Simulation summary

| Compound | Space group | Case | Functional | Result | expt. |
|---|---|---|---|---|---|
| Cu2ZnSiS4 | Ama2 | - | r²SCAN | D_calc 4.041 g/cm³; mean NN distance 2.198 angstrom; lattice parameter a 7.446 angstrom; lattice constant b 7.442 angstrom; cell length c 10.35 angstrom; mean distance between the silicon site and the 4 closest atoms 2.151 angstrom | Cu2ZnSiS4 (orthorhombic, Pmn21): density 3.94 g/cm³ |
| InB₇P₆As₂ | P3m1 | -1.6% (0001) biaxial strain | rMS-RPBEl | near-Fermi-level density of states (DOS, window half-width ≈ 0.4 eV) 0.101 states/eV per atom | - |